Compound; Symmetry; Case; Theory; Remark; Result
Al5P3Sb2; R3m; -; DFT-r2SCAN; doubtful: two programs disagree under PBEsol; κph ∥ c at 300 K 16.36 W m-1 K-1
Ba2CaB2S6; C2/m; -; DFT-HSE06; -; atomic volume 24.3 Å^3/atom
Mg4ZnS2Se3; Imm2; +0.75% (001) biaxial strain; DFT-r2SCAN; -; "unit cell dimension a 4.115 Å; b lattice parameter 20.59 Å; unit-cell parameter c 5.711 Å; crystallographic density Dx 3.182 g cm⁻³; average distance from each atom to its closest neighbor 2.455 Å; min. Se–1NN distance 2.483 Å"
Pt2Pd; Fmmm; -; OFR2; -; near-Fermi-level density of states (DOS, window half-width ≈ 0.4 eV) 1.546 states/eV per atom